Computed values

crystal & space group & case & theory & remark & electron effective mass [electron masses] & experimental value \\
\hline
Zn$_{2}$YNbO$_{6}$ & Cc & - & DFT (PBE) & doubtful & 3.91 & - \\
Sr$_{2}$ZrTiO$_{6}$ & P4/mcc & - & DFT (PBE) & - & 0.78 & - \\
MgZn$_{3}$O$_{4}$ & Amm2 & (010)-plane biaxial strain: -3.6% & DFT (PBEsol) & - & 0.22 & - \\
cubic barium metatitanate & - & +1.8% [110]/[001] shear strain & PW91 & - & 0.59 & unstrained BaTiO3 (P4mm): electron mass = 6.5 m_e \\
Pb3Zr2SnO9 & Cm & - & DFT (r2SCAN) & - & 0.38 & - \\
B1 potassium bromide & - & P = 1 GPa & DFT (PBE) & - & 0.37 & KBr (Fm-3m) at ambient pressure: electron mass = 0.7 m_e (polaron, cyclotron resonance) \\
rosiaite-type lead metaantimonate & - & (10$\bar{1}$0)-plane biaxial strain: +1.6% & r2SCAN+rVV10+SOC & - & 0.40 & - \\
ScPb2TaO6 & Amm2 & +4.5% biaxial strain in the (100) plane, other dimensions held & DFT (PBE) & - & 0.43 & - \\
HfSi$_{2}$N$_{4}$ & R3m & - & DFT (PBE) & - & 0.33 & - \\
calcite-type GaBO3 & R-3c & +3% biaxial strain in the (10-10) plane & DFT (r2SCAN) & - & 0.53 & - \\
ZnSnO2 & Imma & - & DFT (r2SCAN) & - & 0.25 & - \\
SrMg$_{2}$P$_{2}$ & P$\bar{3}$m1 & using the SrMg$_{2}$As$_{2}$ cell parameters & DFT (PBE) & - & 0.40 & - \\